formula & case & method & bond length Bi-C [Å] \\
\hline
gaseous triphenylbismuth (BiPh3) & Bi atom (bonded to 3 C), isolated gas-phase molecule & r2SCAN+rVV10 & 2.25 \\